Simulation summary

formula	symmetry	theory	result
In2GaAl3P6	Cm	PET-OMat-S (machine-learned potential)	average volume per atom 23 Å^3/atom
BiGa2InO6	R3	DFT (LDA)	CBM effective mass 0.43 m_0